Calculated properties

| formula | system | method | remark | E_seg,min (from a bulk Cu substitutional site, negative if bound) [eV] |
|---|---|---|---|---|
| W-doped Σ7 (321)[-111] symmetric tilt grain boundary in fcc Cu | one solute atom per 0.96 nm² | r2SCAN | this method missed its lab check | -0.53 |